DFT results

* vanadium mononitride (VN) (space group #225): r²SCAN (remark: without LO-TO splitting) ω_max(Γ) 383 cm⁻¹